Computed values

AuI$_3$Sr$_3$ [P2$_1$/m] by r2SCAN+rVV10 → formation energy -1.45 eV per atom
Nb$_2$V$_3$W$_6$ [C2/m] by r²SCAN → formation energy -0.05 eV per atom
C$_9$H$_{14}$N$_4$O$_3$ [Pc] by r2SCAN+rVV10 → formation energy -0.20 eV per atom
Cl$_3$KNaTl [P2$_1$/m] by r2SCAN+rVV10 → formation energy -1.79 eV per atom
Ag$_3$La$_3$Sb$_4$ [I$\bar{4}$3d] by r2SCAN+rVV10 → formation energy -0.91 eV per atom
Co$_2$F$_8$NaZn [Cmmm] by r2SCAN+U → formation energy -2.46 eV per atom
GePt$_5$Sb [P4/mmm] by r²SCAN → formation energy -0.23 eV per atom
SeSiTe$_2$Y$_4$ [P2/m] by r2SCAN+rVV10 → formation energy -1.62 eV per atom
I$_8$Na$_6$Pb [Fm$\bar{3}$m] by r2SCAN+rVV10 → formation energy -1.32 eV per atom
Ba6RhAu2In [R3] by r²SCAN → formation energy -0.45 eV per atom
Na$_2$O$_{26}$PdS$_8$ [P2$_1$/c] by r²SCAN → formation energy -1.31 eV per atom
BaSr2Ca6 [P-6m2] by r²SCAN → formation energy 0.05 eV per atom
CaNa$_2$Se$_4$Zn$_2$ [C2/m] by r2SCAN+rVV10 → formation energy -1.26 eV per atom
EuHf2N3 [P-3m1] by r²SCAN → formation energy -1.83 eV per atom
Ba$_3$S$_5$Zr [I4/mcm] by r2SCAN+rVV10 → formation energy -2.23 eV per atom
Cu$_4$ZnZr [F$\bar{4}$3m] by r²SCAN → formation energy -0.18 eV per atom
Cl$_2$PaSe [P2$_1$/m] by r2SCAN+rVV10 → formation energy -1.95 eV per atom
Ag$_3$Li$_2$O$_6$Os [C2/m] by r²SCAN → formation energy -1.06 eV per atom
Cl$_4$Ga$_2$I$_4$Pt [C2/m] by r2SCAN+rVV10 → formation energy -0.82 eV per atom
Ba$_3$Co$_2$Cu$_6$O$_{24}$Sr$_5$ [Cm] by r²SCAN → formation energy -1.61 eV per atom
ZnPtIrO6 [P-31c] by r²SCAN → formation energy -0.81 eV per atom
La2RhCu3 [Pmm2] by r²SCAN → formation energy -0.34 eV per atom
DyO$_2$SeTb [P3m1] by r²SCAN → formation energy -3.45 eV per atom
Au$_{12}$CaIn$_6$ [R$\bar{3}$] by r²SCAN → formation energy -0.26 eV per atom